* CCr3Ge (space group Cmcm): r²SCAN density ρ 6.77 g/cc, energy above the lowest-energy combination of other phases -6 meV atom⁻¹, cohesive energy per atom 4.43 eV atom⁻¹, D(EF) 0.45 per eV per atom
* GaMoO4 (space group C2/m): r2SCAN+D4 density ρ 6.16 g/cc, energy above the lowest-energy combination of other phases -2 meV atom⁻¹
* FLuO3Se (space group P2_1/m): r2SCAN+rVV10 density ρ 5.65 g/cc, energy above the lowest-energy combination of other phases 23 meV atom⁻¹, cohesive energy per atom 5.36 eV atom⁻¹
* NaBaCu2As2 (space group P-3m1): r2SCAN+rVV10 density ρ 5.50 g/cc, energy above the lowest-energy combination of other phases 44 meV atom⁻¹, cohesive energy per atom 3.55 eV atom⁻¹, D(EF) 0.29 per eV per atom
* AuFSrTe (space group P4/nmm): r2SCAN+rVV10 density ρ 8.19 g/cc, energy above the lowest-energy combination of other phases 96 meV atom⁻¹, cohesive energy per atom 4.33 eV atom⁻¹
* CdSc2Se4 (space group Fd-3m): r²SCAN density ρ 4.80 g/cc, energy above the lowest-energy combination of other phases -4 meV atom⁻¹, cohesive energy per atom 4.38 eV atom⁻¹
* CoGeMg (space group P4/nmm): GGA-PBEsol density ρ 5.73 g/cc, D(EF) 0.56 per eV per atom
* Hg2AuSbF6 (space group R3): r2SCAN+rVV10 density ρ 9.09 g/cc, energy above the lowest-energy combination of other phases 39 meV atom⁻¹, cohesive energy per atom 3.14 eV atom⁻¹, D(EF) 0.07 per eV per atom